Calculated properties

Task: estimate the r²SCAN+rVV10 result for Sn$_2$Cs$_3$Sb$_2$Br (I4cm) (remark: with a line 85% as strong at 146 cm⁻¹).
Answer: position of the strongest Raman peak 112 cm^-1

Task: estimate the DFT-PBEsol result for ZrMg$_6$CaB$_4$ (P3m1).
Answer: magnetization M 0.00 μB per atom

Task: estimate the r²SCAN+D4, averaged at 300 K result for AlAuSe$_2$ (Ibam).
Answer: mean hole effective mass m$_h$* 0.33 m_e

Task: estimate the DFT (r2SCAN) result for Pb2HfTiO6 (P4mm) (remark: or more).
Answer: effective electron mass m$_n$* in the direction of largest mass 50 m_e